Calculated properties

ScNi<sub>5</sub>Al<sub>4</sub> [P4/mmm, no. 123], (1 1 0) face, t<sub>film</sub> = 4.1 Å
functional: DFT-HSE06
computed band gap: 0.0 eV

Hf2Ti2VSe10 [C2/m], sheet, 2 layers
functional: r²SCAN+D3(BJ)-ATM
net magnetic moment μ: 0.1 Bohr magnetons per atom